* NaNiMnO₄ (P1̄, no. 2): r²SCAN+rVV10 computed direct band gap 0.61 eV
* Sc₃Zr₃BeP₂ (P6̄2m, no. 189): r2SCAN net magnetic moment μ 0.25 Bohr magnetons per atom
* Pa₄C₃ (R3̄m, no. 166): r2SCAN net magnetic moment μ 0.00 Bohr magnetons per atom
* Bi₂CdTiO₆ (R3, no. 146): an optimally tuned hybrid (PBE-based) optimally tuned short-range exact-exchange fraction 18.4 %, spread of the Wannier function used for tuning 1.91 Å²
* LiCaCrN₃ (Cc, no. 9): r2SCAN computed band-gap energy 1.32 eV
* tetragonal spinel Mn₂FeO₄: r²SCAN+U D_calc 4.96 g cm⁻³, ΔE vs. competing phases 39 meV atom⁻¹, electronic density of states at the Fermi level N(E_F) 0.52 per eV per atom
* PtAu₅In₄ (P3m1, no. 156): PBE cell volume per atom 21.5 Å³/atom
* Ga2O(SO4)F2 (Cc): r2SCAN computed band-gap energy 4.56 eV
* EuTa2NbO6 (Immm): r2SCAN ΔE_f -2.90 eV/atom
* Ag₂PbSnI₆ (R3, no. 146): r²SCAN+rVV10 D_calc 5.71 g cm⁻³, ΔE vs. competing phases 23 meV atom⁻¹, energy of cohesion 2.62 eV/atom
* KSrCl₃ (R3c, no. 161): r²SCAN+rVV10 ΔE_f -2.63 eV/atom
* LiCr(CO₃)₂ (R3̄, no. 148), element: Li: r²SCAN+U energy relative to competing phases after complete removal of lithium 109 meV atom⁻¹